Computed values

Task: estimate the r²SCAN result for CsCo3O6 (space group Cmcm).
Answer: net moment 0.0 μB per atom

Task: estimate the r²SCAN+rVV10 result for ordered Sr₀.₅Ca₀.₅YF₅ (space group I4/mmm).
Answer: net moment 0.0 μB per atom

Q: What does r²SCAN give for Co6NbTe3 (space group P63/m)?
A: The net moment is 0.3 μB per atom.

Task: estimate the r²SCAN result for the Hf-Ru-Pd-Al compound Hf₆Ru₂Pd₅Al₁₆ (space group I4/mmm).
Answer: net moment 0.0 μB per atom

Task: estimate the HSE06 result for BiMg₈RhSn₁₄O₄₀ (space group P1).
Answer: net moment 0.0 μB per atom

Task: estimate the LDA result for CdS₂ in the pyrite structure.
Answer: net moment 0.0 μB per atom

Task: estimate the r²SCAN result for Ba₄Pt₄CdZn₂In (space group P222).
Answer: net moment 0.0 μB per atom

Task: estimate the r²SCAN result for TlYTeSe (space group R3m).
Answer: net moment 0.0 μB per atom

Task: estimate the r²SCAN result for LiAg₃O₄ (lithium silver oxide) (space group P2₁/c).
Answer: net moment 0.0 μB per atom

Q: What does r²SCAN give for Y₉ON₆F₅ (space group Cm)?
A: The net moment is 0.0 μB per atom.

Task: estimate the r²SCAN+rVV10 result for K4O(SO4) (space group P21/m).
Answer: net moment 0.0 μB per atom

Q: What does r²SCAN give for WN₂ (tungsten nitride) (space group P6₄22)?
A: The net moment is 0.0 μB per atom.

Q: What does r²SCAN+rVV10 give for the Ru-V-In compound Ru₂VIn (space group Fm3̄m)?
A: The net moment is 0.0 μB per atom.

Task: estimate the r²SCAN result for Os₃Ga₂As₅ (osmium gallium arsenide) (space group I4̄3m).
Answer: net moment 0.0 μB per atom

Task: estimate the r²SCAN+rVV10 result for GdIn₁₇Se₉S₉ (space group P3m1) (remark: the magnetic order is undecided).
Answer: net moment 0.2 μB per atom

Task: estimate the r²SCANh result for ordered Hg₀.₅Cd₀.₅Te₀.₂₅Se₀.₇₅ (space group C2).
Answer: net moment 0.0 μB per atom